DFT-r2SCAN predicts that tetragonal NpPd$_{2}$Si$_{2}$ (space group I4/mmm) has a sizes of spin moments (with spin-orbit coupling, Np) of 3.54 μB.
r2SCAN+U+rVV10 predicts that orthorhombic Tl$_{3}$Mn$_{2}$Br$_{3}$Cl$_{4}$ (space group Immm) has a sizes of spin moments (with spin-orbit coupling, Mn) of 4.39 μB.
DFT-r2SCAN gives Hf3NbMn8 (space group P3m1) a sizes of spin moments (with spin-orbit coupling, Hf) of 0.20 μB and a sizes of spin moments (with spin-orbit coupling, Nb) of 0.48 μB.
DFT-r2SCAN gives HfTiCoNi (space group F-43m) a sizes of spin moments (with spin-orbit coupling, Hf) of 0.15 μB, a sizes of spin moments (with spin-orbit coupling, Ti) of 0.48 μB, a sizes of spin moments (with spin-orbit coupling, Co) of 1.42 μB and a sizes of spin moments (with spin-orbit coupling, Ni) of 0.41 μB.
r2SCAN+U+rVV10 gives CsLiMnI4 (space group P21/m) a sizes of spin moments (with spin-orbit coupling, Mn) of 4.49 μB.
DFT-r2SCAN predicts that Co2Pt (space group Cmcm) has a sizes of spin moments (with spin-orbit coupling, Co) of 2.06 μB, a sizes of spin moments (with spin-orbit coupling, Pt) of 0.38 μB and a net spin moment (with spin-orbit coupling) of 4.19 μB per formula unit.
DFT-r2SCAN predicts that cubic TiMnIrSn (space group F$\bar{4}$3m) has a sizes of spin moments (with spin-orbit coupling, Mn) of 3.52 μB.
r2SCAN+rVV10 gives tetragonal Fr$_{3}$CuCl$_{5}$ (space group I4/mcm) a sizes of spin moments (with spin-orbit coupling, Cu) of 0.59 μB and a net spin moment (with spin-orbit coupling) of 1.00 μB per formula unit.
DFT-r2SCAN predicts that Fe5Pt6Ga (space group Immm) has a sizes of spin moments (with spin-orbit coupling, Fe) of 3.30 μB, a sizes of spin moments (with spin-orbit coupling, Pt) of 0.36 μB and a net spin moment (with spin-orbit coupling) of 18.02 μB per formula unit.
r2SCAN+U predicts that rhombohedral Na$_{2}$GaPuBr$_{6}$ (space group R3) has a sizes of spin moments (with spin-orbit coupling, Pu) of 4.65 μB and a net spin moment (with spin-orbit coupling) of 4.86 μB per formula unit.
r2SCAN+U gives tetragonal BiFe$_{2}$PaO$_{8}$ (space group I$\bar{4}$m2) a sizes of spin moments (with spin-orbit coupling, Fe) of 3.69 μB.
DFT-r2SCAN gives orthorhombic MnPt$_{2}$Cu$_{5}$ (space group Pbam) a sizes of spin moments (with spin-orbit coupling, Mn) of 3.96 μB.
DFT-r2SCAN gives orthorhombic PuRhH$_{5}$ (space group Immm) a sizes of spin moments (with spin-orbit coupling, Pu) of 4.31 μB and a net spin moment (with spin-orbit coupling) of 4.88 μB per formula unit.
r2SCAN+U gives trigonal BaMnUO$_{6}$ (space group P312) a sizes of spin moments (with spin-orbit coupling, Mn) of 2.61 μB and a net spin moment (with spin-orbit coupling) of 3.00 μB per formula unit.
r2SCAN+U predicts that BaSrYWO6 (space group P2) has a sizes of spin moments (with spin-orbit coupling, W) of 0.41 μB and a net spin moment (with spin-orbit coupling) of 0.96 μB per formula unit.
r2SCAN+rVV10 gives monoclinic ScUCl$_{6}$ (space group C2/m) a sizes of spin moments (with spin-orbit coupling, U) of 2.53 μB.
DFT-r2SCAN gives V3CrPt12 (space group P4/mmm) a sizes of spin moments (with spin-orbit coupling, V) of 1.55 μB, a sizes of spin moments (with spin-orbit coupling, Cr) of 3.28 μB, a sizes of spin moments (with spin-orbit coupling, Pt) of 0.12 μB and a net spin moment (with spin-orbit coupling) of 6.87 μB per formula unit.
r2SCAN+rVV10 gives orthorhombic K$_{2}$Pa$_{2}$Se$_{5}$ (space group Cmce) a sizes of spin moments (with spin-orbit coupling, Pa) of 0.77 μB and a net spin moment (with spin-orbit coupling) of 1.85 μB per formula unit.
DFT-r2SCAN gives monoclinic W$_{2}$Cr$_{4}$Al$_{3}$C$_{3}$ (space group C2/c) a sizes of spin moments (with spin-orbit coupling, Cr) of 1.48 μB.
r2SCAN+rVV10 predicts that Cs₂Pd₂USe₄ (space group C2/m) has a sizes of spin moments (with spin-orbit coupling, U) of 1.58 μB and a net spin moment (with spin-orbit coupling) of 1.25 μB per formula unit.
r2SCAN+rVV10 gives orthorhombic KHgPuS$_{3}$ (space group Cmcm) a sizes of spin moments (with spin-orbit coupling, Pu) of 4.60 μB and a net spin moment (with spin-orbit coupling) of 4.86 μB per formula unit.
r2SCAN+U predicts that tetragonal Rb$_{2}$NpBr$_{6}$ (space group P4/mnc) has a sizes of spin moments (with spin-orbit coupling, Np) of 2.83 μB.
DFT-r2SCAN gives KSrOsO₄ (space group I4mm) a sizes of spin moments (with spin-orbit coupling, Os) of 1.07 μB.
r2SCAN+U gives orthorhombic Cd$_{2}$PuO$_{5}$ (space group Cmcm) a sizes of spin moments (with spin-orbit coupling, Pu) of 1.94 μB.
DFT-r2SCAN gives monoclinic Ag$_{4}$CuSn$_{3}$Se$_{8}$ (space group C2/m) a sizes of spin moments (with spin-orbit coupling, Cu) of 0.23 μB.
r2SCAN+rVV10 predicts that rhombohedral PaHSeCl (space group R3m) has a sizes of spin moments (with spin-orbit coupling, Pa) of 0.68 μB and a net spin moment (with spin-orbit coupling) of 0.94 μB per formula unit.
DFT-r2SCAN predicts that Sr2CmO4 (space group Pbam) has a sizes of spin moments (with spin-orbit coupling, Cm) of 5.30 μB.
r2SCAN+rVV10 predicts that monoclinic Zn$_{2}$MnTe$_{3}$ (space group Cc) has a sizes of spin moments (with spin-orbit coupling, Mn) of 4.33 μB.
DFT-r2SCAN predicts that rhombohedral Li$_{4}$MnNp$_{3}$Se$_{8}$ (space group R$\bar{3}$m) has a sizes of spin moments (with spin-orbit coupling, Mn) of 4.48 μB and a sizes of spin moments (with spin-orbit coupling, Np) of 3.35 μB.
DFT-r2SCAN predicts that Cs2NaNpF6 (space group Fm-3m) has a sizes of spin moments (with spin-orbit coupling, Np) of 3.29 μB and a net spin moment (with spin-orbit coupling) of 3.88 μB per formula unit.
DFT-r2SCAN predicts that monoclinic Hf$_{2}$Zr$_{2}$Co$_{2}$In$_{5}$ (space group P2/m) has a sizes of spin moments (with spin-orbit coupling, Co) of 0.97 μB.
r2SCAN+U predicts that orthorhombic CaCuPtO$_{4}$ (space group Imma) has a sizes of spin moments (with spin-orbit coupling, Cu) of 0.67 μB.